Computed values

orthorhombic Cs2P2Se6 (Immm, No. 71) was studied in r2SCAN+rVV10, where its mean Bader basin volume (Cs) equals 36.6 Å³, its mean Bader basin volume (P) equals 15.5 Å³ and its mean Bader basin volume (Se) equals 36.2 Å³.
rhombohedral NbHSeS (R3m, No. 160) was studied in r2SCAN+rVV10, where its mean Bader basin volume (Nb) equals 11.3 Å³, its mean Bader basin volume (H) equals 4.2 Å³, its mean Bader basin volume (Se) equals 25.2 Å³ and its mean Bader basin volume (S) equals 23.5 Å³.
Within r²SCAN, monoclinic Sc4Sb3 (C2/m, No. 12) is found to have a mean Bader basin volume (Sc) of 13.6 Å³ and a mean Bader basin volume (Sb) of 40.2 Å³.
Within r2SCAN+rVV10, monoclinic YAgKCl5 (C2/c, No. 15) is found to have a mean Bader basin volume (K) of 22.3 Å³, a mean Bader basin volume (Ag) of 23.9 Å³, a mean Bader basin volume (Y) of 13.9 Å³ and a mean Bader basin volume (Cl) of 33.4 Å³.